Simulation summary

[r2SCAN] Al1 Mg3 Sr4 (P4/mmm, #123), neutral Al_i, 32-site supercell: greatest distance moved by any host atom = 0.968 Å
[HSE06] Ca1 Ge2 Mn1 O7 (C2, #5), neutral Ar_i, 33-site supercell: greatest distance moved by any host atom = 2.233 Å
[r2SCAN] Cu1 O6 Ru2 (P4_2/mnm, #136), neutral H_i, 36-site supercell: greatest distance moved by any host atom = 0.256 Å
[r2SCAN+D3(BJ)] zinc telluride (R-3m, #166), neutral V_Zn, 28-site supercell: greatest distance moved by any host atom = 0.225 Å
[r2SCAN] InAl3PAs3 (P3m1), neutral H interstitial, 48-atom cell: greatest distance moved by any host atom = 0.485 Å
[PBEsol] As2 Ni1 U1 (P4/nmm, #129), neutral H_i, 32-site supercell: greatest distance moved by any host atom = 0.159 Å
[r2SCAN] Au5 Ga2 La1 Sn1 (P4/mmm, #123), neutral V_Au (8-fold site), 36-site supercell: greatest distance moved by any host atom = 0.275 Å
[r2SCAN] La6CoZn2 (P-62m), neutral La vacancy (14-fold site), 27-atom cell: greatest distance moved by any host atom = 0.635 Å
[r2SCAN] Ba1 Co1 O6 Sr1 W1 (F-43m, #216), neutral O_i, 40-site supercell (remark: not the ground state): greatest distance moved by any host atom = 0.567 Å
[r2SCAN] Cd5 S2 Se4 Zn1 (Cm, #8), neutral Zn_i, 36-site supercell: greatest distance moved by any host atom = 0.077 Å
[r2SCAN] Fe1 Ni3 (Cm, #8), neutral O_i, 32-site supercell: greatest distance moved by any host atom = 0.207 Å
[r2SCAN] Al2 C1 O1 Sc6 (Fm-3m, #225), neutral Al_i, 30-site supercell: greatest distance moved by any host atom = 0.688 Å
[r2SCAN] Bi1 Sb4 Sc5 (Immm, #71), neutral Sc_i, 30-site supercell: greatest distance moved by any host atom = 0.375 Å
[r2SCAN] Al1 Na1 P2 S6 (Fdd2, #43), neutral V_S (site 1 of 3), 40-site supercell: greatest distance moved by any host atom = 0.429 Å
[PBEsol] Eu1 Fe4 Sb12 (Im-3, #204), neutral O_i, 34-site supercell (remark: not the ground state): greatest distance moved by any host atom = 0.303 Å
[r2SCAN] Ag1 Au1 K4 P2 (C2/m, #12), neutral V_Ag, 32-site supercell: greatest distance moved by any host atom = 0.105 Å